Q: What does DFT-r2SCAN give for the (Sc_Al–Ca_Al) defect complex in wurtzite aluminium nitride (net charge -1 e)?
A: The Bader charge of Al (mean over 2 atoms 4.4 Å from the defect's centre) is 2.40 e.